| formula | space group | theory | mean bond length at the Lu site for 4-fold coordination [Å] |
|---|---|---|---|
| Lu3BiO3 | C2/m, #12 | r²SCAN | 2.250 |
| LuScS2F2 | Imma, #74 | HSE06 | 2.363 |